Simulation summary

Crystal & System & Method & Remark & (+7/+5) charge transition level above the a-InGaZnO$_4$ VBM [eV] \\
\hline
near-interface N_O in a-SiO$_2$/a-InGaZnO$_4$ (model 2) & 3.5 Å from interface 1 on the amorphous InGaZnO$_4$ side & HSE06 & one site in one model; the glass itself may hold the carrier; the defect moves or rebonds away from this site; includes a wider rearrangement of the stack; an unsure charge correction; this method missed its lab check & 0.09 \\